First-principles data

compound, symmetry, case, functional, lattice thermal conductivity in r2SCAN with dispersion forces at 300 K in the best direction [W/(m K)], mean lattice thermal conductivity with one isotope of each element at 300 K by the Boltzmann equation in r2SCAN [W/(m K)], share of the heat-carrying phonons' scattering that is by four-phonon collisions at 300 K by the Boltzmann equation in r2SCAN [%], free path beyond which half of the heat is carried at 300 K by the Boltzmann equation in r2SCAN [nm]
CdTb2O2Cl4, No. 164, temperature: 300, r2SCAN+rVV10, 10.6, 7.33, 8, 37.0